{"compound": "monoclinic hafnia", "system": "F–Nb complex (F_O–Nb_Hf), charge 0, spin 1, on the O site with 3 Hf at a mean 2.08 Å, about C1 symmetry, nucleus: Hf with 7 O at 2.04 to 2.26 Å, 3.33 Å from the atom with the most spin", "method": "r2SCAN on HSE06 geometries", "remark": "hardly checked against measurements for such a metal; the isotropic part lacks core polarization", "isotropic ¹⁷⁷Hf hyperfine coupling a [MHz]": 2.85, "axial ¹⁷⁷Hf hyperfine coupling b (A∥ = a + 2b) [MHz]": -0.08}
{"compound": "hafnon (hafnium orthosilicate)", "system": "La–vacancy complex (La_Hf–V_O), charge 0, spin 1/2, about Cs symmetry, nucleus: Hf with 8 O at 2.09 to 2.27 Å, 3.62 Å from the atom with the most spin", "method": "PBEsol on HSE06 geometries", "remark": "this charge is never the stable one; the isotropic part lacks core polarization", "isotropic ¹⁷⁷Hf hyperfine coupling a [MHz]": 27.4, "axial ¹⁷⁷Hf hyperfine coupling b (A∥ = a + 2b) [MHz]": 2.33}
{"compound": "HfZrO4", "space_group": "Pc", "system": "N on O's site next to W on Hf's site, polar orthorhombic phase, Hf and Zr in alternate (001) planes, charge -1, spin 1, on the O site with 2 Hf and 2 Zr at a mean 2.19 Å, about C1 symmetry, nucleus: Hf with 7 O at 2.05 to 2.27 Å, 3.53 Å from the atom with the most spin", "method": "HSE06", "remark": "hardly checked against measurements for such a metal; the isotropic part lacks core polarization", "isotropic ¹⁷⁷Hf hyperfine coupling a [MHz]": 4.76, "axial ¹⁷⁷Hf hyperfine coupling b (A∥ = a + 2b) [MHz]": 0.29}